First-principles data

Nb-Pd compound Nb3Pd [Cmmm, no. 65] by PBEsol → electron-phonon coupling constant λ 0.607, electrons' mean free path at 300 K 4.920 nm
ordered LaSe0.75S0.25 [Pm-3m, no. 221] by r²SCAN → electron-phonon coupling constant λ 0.460, electrons' mean free path at 300 K 5.850 nm
C2 Si2 Ti3 V1 [P3m1, no. 156] by PBEsol (remark: doubtful) → electron-phonon coupling constant λ 0.508
Sr-La-Zn-In compound SrLaZnIn [F-43m, no. 216] by r²SCAN → electron-phonon coupling constant λ 0.425, electrons' mean free path at 300 K 7.095 nm
Ta-V-Mo compound TaVMo2 [Cmmm, no. 65] by r²SCAN → electron-phonon coupling constant λ 0.422, electrons' mean free path at 300 K 8.976 nm
La-Ag-Ga-Al compound LaAgGa2Al [Imm2, no. 44] by r²SCAN → electron-phonon coupling constant λ 0.309, electrons' mean free path at 300 K 10.90 nm
hafnium tin hydride (Hf3SnH) [Pm-3m, no. 221] by PBEsol (remark: doubtful) → electron-phonon coupling constant λ 2.641, electrons' mean free path at 300 K 1.364 nm
Sr2IrNi2 [Immm] by r²SCAN → electron-phonon coupling constant λ 0.212, electrons' mean free path at 300 K 10.16 nm